First-principles data

Compound	Symmetry	System	Theory	Remark	Result
rhombohedral Hf₃TiN₃	R3m, no. 160	-	DFT-PBEsol	-	lowest optical phonon at the zone centre (negative if imaginary) 35.70 cm⁻¹
orthorhombic tantalum(V) oxide (Ta₂O₅)	Cmmm, no. 65	biaxially strained by +0.8% in the (010) plane	DFT-PBEsol	doubtful: two programs disagree under PBEsol	lowest optical phonon at the zone centre (negative if imaginary) -104.0 cm⁻¹
tetragonal CdMg₂Cu₂	I4/mmm, no. 139	-	DFT-PBEsol	-	lowest optical phonon at the zone centre (negative if imaginary) 54.89 cm⁻¹
cubic YPd₂Sn	Fm3̄m, no. 225	under 2.5 GPa pressure	DFT-PBEsol	-	lowest optical phonon at the zone centre (negative if imaginary) 72.77 cm⁻¹; electrons' mean free path at 300 K 2.353 nm
monoclinic AgIn₄	C2/m, no. 12	-	DFT-PBEsol	-	lowest optical phonon at the zone centre (negative if imaginary) 32.13 cm⁻¹
rhombohedral ordered ZnS₀.₂Te₀.₈	R3m, no. 160	-	hybrid DFT (HSE06)	-	lowest optical phonon at the zone centre (negative if imaginary) 32.13 cm⁻¹
rhombohedral Ge₃Sn₂Se₄Te	R3m, no. 160	-	PET-OMAD-S (machine-learned potential)	-	lowest optical phonon at the zone centre (negative if imaginary) 32.49 cm⁻¹
ZnSn2O5	Cmcm	-	DFT-PBEsol	-	lowest optical phonon at the zone centre (negative if imaginary) 64.60 cm⁻¹
trigonal VInSbF₆	P3, no. 143	+2% biaxial (0001) strain at constant perpendicular cell length	r2SCAN+rVV10	-	lowest optical phonon at the zone centre (negative if imaginary) 70.43 cm⁻¹
tetragonal thallous fluoride (TlF)	P4/nmm, no. 129	-	vdW-DF3-opt2	-	lowest optical phonon at the zone centre (negative if imaginary) 34.80 cm⁻¹
tetragonal Hf₆Ga₂C	P4/mmm, no. 123	-	DFT-PBEsol	-	lowest optical phonon at the zone centre (negative if imaginary) 77.11 cm⁻¹
trigonal Zn₃S₂Se	P31m, no. 157	-	DFT-PBEsol	-	lowest optical phonon at the zone centre (negative if imaginary) 62.29 cm⁻¹; mean lattice thermal conductivity at 300 K 17.39 W/(m K); lattice thermal conductivity across the c axis at 300 K 17.72 W/(m K); mean lattice thermal conductivity at 300 K with a single isotope of each element 18.22 W/(m K)
cubic Rb₃RhH₆	Fm3̄m, no. 225	[110] axis strained uniaxially by -0.8%	DFT (r2SCAN)	-	lowest optical phonon at the zone centre (negative if imaginary) 77.54 cm⁻¹; mean electronic relative permittivity 3.219; long-wavelength refractive index (mean over directions) 1.794
tetragonal Cs₂O₈IBr	I4̄m2, no. 119	biaxially strained by +1.5% in the (001) plane	r2SCAN+D3(BJ)-ATM	-	lowest optical phonon at the zone centre (negative if imaginary) -43.67 cm⁻¹; mean electronic relative permittivity 2.457; long-wavelength refractive index (mean over directions) 1.567; birefringence (extraordinary less ordinary index) -0.002
monoclinic Ba₂LaNbO₆	C2/m, no. 12	uniaxial [010] strain of +2%, laterally clamped	DFT (r2SCAN)	-	lowest optical phonon at the zone centre (negative if imaginary) 49.14 cm⁻¹; mean electronic relative permittivity 4.474; long-wavelength refractive index (mean over directions) 2.115
tetragonal LaPdZnGe₂	I4̄m2, no. 119	biaxially strained by +1% in the (110) plane	DFT-PBEsol	-	lowest optical phonon at the zone centre (negative if imaginary) 38.24 cm⁻¹